Calculations on the zirconium vanadium molybdenum silicide ZrV19Mo4Si8 (space group I-4m2) with TM yield a N(E) within ~0.4 eV of EF of 1.058 states/eV per atom. Calculations on intermetallic Hf2RuRh (space group Fm-3m) with HSE06 yield a N(E) within ~0.4 eV of EF of 0.611 states/eV per atom. Calculations on the lanthanum yttrium nickel germanide LaYNi2Ge4 (space group C2) with LDA yield a N(E) within ~0.4 eV of EF of 0.428 states/eV per atom. With r2SCAN, we obtain for the hafnium arsenide Hf2As (space group P4/nmm) (remark: doubtful) a N(E) within ~0.4 eV of EF of 0.482 states/eV per atom. Calculations on a neutral zinc antisite on the lanthanum site (12-fold site) in intermetallic La3ScZn4 (space group P4/mmm) (calculated in a cell of 32 atoms) with optB88-vdW yield a N(E) within ~0.4 eV of EF of 0.946 states/eV per atom. With HSE06, we obtain for B substituting for N (site 7 of 7) in HfZr2Ti4N7 (space group R3m) (4.76% B) a N(E) within ~0.4 eV of EF of 0.284 states/eV per atom. Calculations on a substitutional cobalt impurity at the copper site in intermetallic Rh2Cu (space group P-3m1) (1-in-9 replacement) with HSE06 (remark: doubtful: the cells may be in different spin or electronic states, so their differences needn't come from the stated change) yield a N(E) within ~0.4 eV of EF of 0.592 states/eV per atom, a spin polarization near the Fermi level of -54.62 % and a cell spin magnetic moment of 24.97 μB. With PBEsol, we obtain for CrTiCN (space group P-1) a N(E) within ~0.4 eV of EF of 0.479 states/eV per atom and a largest local spin magnetic moment μ_spin of 1.703 μB. With PBEsol, we obtain for Ti4AlAsN2 (space group P-6m2) a N(E) within ~0.4 eV of EF of 0.456 states/eV per atom. Calculations on intermetallic Mo4Cr3 (space group I4/mmm) with rMS-RPBEl yield a N(E) within ~0.4 eV of EF of 0.744 states/eV per atom. Calculations on a neutral Co vacancy in Co8NiB2Si4 (space group I-42m) (30-atom cell) with MS0 yield a N(E) within ~0.4 eV of EF of 0.675 states/eV per atom. With SCAN+rVV10, we obtain for Pd substituting for Rh in LaRhSb2 (space group C2/m) (1 in 8) (remark: doubtful: the cells may differ in a second way, such as a distortion that only some of them made, so their differences needn't come from the stated change) a N(E) within ~0.4 eV of EF of 0.588 states/eV per atom. With PBEsol, we obtain for a neutral Rh vacancy in Zr6RhSn (space group Pm-3) (32-atom cell) a N(E) within ~0.4 eV of EF of 1.083 states/eV per atom. With rev-vdW-DF2, we obtain for intermetallic TaNbMo6 (space group P4/mmm) a N(E) within ~0.4 eV of EF of 0.535 states/eV per atom. Calculations on a neutral nitrogen antisite on the chromium site in chromium rhodium nitride Cr2RhN (space group P-6m2) (calculated in a cell of 36 atoms) with r2SCAN+rVV10 yield a N(E) within ~0.4 eV of EF of 0.828 states/eV per atom. With LAK, we obtain for a neutral oxygen interstitial in calcium titanium iridium oxide CaTi2IrO8 (space group Cmmm) (calculated in a cell of 24 atoms) a N(E) within ~0.4 eV of EF of 0.420 states/eV per atom. Calculations on a neutral yttrium monovacancy (14-fold site) in intermetallic Y6RhIn2 (space group P-62m) (calculated in a cell of 27 atoms) with HSE06 yield a N(E) within ~0.4 eV of EF of 0.872 states/eV per atom. With r2SCAN+rVV10, we obtain for intermetallic ScCrW4 (space group Cm) a N(E) within ~0.4 eV of EF of 0.705 states/eV per atom and an enthalpy of mixing ΔH_mix from the C2/m end members ScCr5 and ScW5 of 2.359 meV atom⁻¹. With WC, we obtain for the iron cobalt germanide Fe6CoGe (space group R-3m) a N(E) within ~0.4 eV of EF of 0.825 states/eV per atom, a spin polarization near the Fermi level of -25.97 % and a largest local spin magnetic moment μ_spin of 2.416 μB. With vdW-DF3-opt1, we obtain for a neutral aluminum antisite on the palladium site in intermetallic BaPd2Al9 (space group P6/mmm) (calculated in a cell of 24 atoms) a N(E) within ~0.4 eV of EF of 0.411 states/eV per atom. Calculations on the tin lead cadmium sulfide Sn2PbCdS4 (space group P4/mmm) with LDA yield a N(E) within ~0.4 eV of EF of 0.154 states/eV per atom. With PBEsol, we obtain for a substitutional scandium impurity at the titanium site in ZrTiIr2Co2Zn2 (space group P-4m2) (1-in-4 replacement) (remark: doubtful: the average over energy may be far from the value at the Fermi level itself, and can even change the other way) a N(E) within ~0.4 eV of EF of 0.393 states/eV per atom. Calculations on Mn2Ru2Rh2SiGe (space group P-4m2) with PBEsol yield a N(E) within ~0.4 eV of EF of 0.529 states/eV per atom, a spin polarization near the Fermi level of 86.74 %, a largest local spin magnetic moment μ_spin of 3.361 μB and an enthalpy of mixing ΔH_mix from the F-43m end members MnRuRhGe and MnRuRhSi of 0.203 meV atom⁻¹. With SOGGA, we obtain for a substitutional indium impurity at the tin site in nickel tin selenide Ni6SnSe2 (space group Cm) (1-in-4 replacement) a N(E) within ~0.4 eV of EF of 0.736 states/eV per atom.